hybrid DFT (HSE06) predicts that C4H14Cl2NO8Sm (No. 4) (remark: 4f levels left out) has a theoretical band gap of 6.49 eV.